Simulation summary

Task: estimate the GFN1-xTB (tight binding) result for Bi4STe5 (Cm).
Answer: V/N 28.8 Å^3/atom

Q: What does rev-vdW-DF2 give for Ga4Se3S (Cm)?
A: The V/N is 24.1 Å^3/atom.

Task: estimate the PET-OMat-S (machine-learned potential) result for Ta5W4 intermetallic (P-3m1).
Answer: V/N 17.2 Å^3/atom

Task: estimate the r2SCAN result for In2Ga5PSb6 (R3m) (uniaxial strain ∥ [0001]: +2.4%).
Answer: V/N 29.8 Å^3/atom

Q: What does PBEsol give for CsSrCaO6I (R3)?
A: The V/N is 16.9 Å^3/atom.

Q: What does SevenNet-l3i5 (machine-learned potential) give for PbGe3O8 (Immm)?
A: The V/N is 11.0 Å^3/atom.

Task: estimate the rev-vdW-DF2 result for the copper indium bromide CuInBr4 (C2/m).
Answer: V/N 27.0 Å^3/atom

Q: What does HSE06 give for RbIF (I4/mmm)?
A: The V/N is 31.3 Å^3/atom.

Q: What does HSE06 give for the barium zinc fluoride Ba2ZnF6 (I4/mmm) (under biaxial strain of -1% in the (110) plane)?
A: The V/N is 15.3 Å^3/atom.

Task: estimate the LDA+SOC result for ScTa2Ga4 intermetallic (I4/mmm).
Answer: V/N 16.4 Å^3/atom

Task: estimate the rVV10 result for C7H8O2Te (P-1) (uniaxial strain ∥ [010]: +1.5%).
Answer: V/N 10.7 Å^3/atom

Q: What does PET-OMat-S (machine-learned potential) give for La6GdSe8 (Fm-3m) (-3.6% biaxial strain in the (001) plane)?
A: The V/N is 28.1 Å^3/atom.

Task: estimate the rev-vdW-DF2 result for 4H-SnS2 (P6_3mc) (under 6 GPa pressure).
Answer: V/N 20.3 Å^3/atom

Q: What does r2SCAN give for La4N2O3 (C2/m) (+1.6% biaxial strain in the (001) plane)?
A: The V/N is 19.6 Å^3/atom.

Q: What does rev-vdW-DF2 give for SnZn4SSe4 (R3m)?
A: The V/N is 20.0 Å^3/atom.

Task: estimate the PBEsol result for the iron mercury oxide FeHgO (C2/m) (spin-polarized, FM).
Answer: V/N 15.9 Å^3/atom